Computed values

1. 3.7 HBr nm⁻² on initially bare 4H-SiC(11-20), simulation cell with a 1.07 nm² cross-section parallel to the surface: r2SCAN+rVV10 (remark: from a provisional projection) arithmetic mean of the Br-Si ICOHP over added Br atoms bonded to 1 Si -6.37 eV, ICOBI-derived mean bond order of Br–Si bonds formed by added Br having 1 Si in the first coordination shell 0.86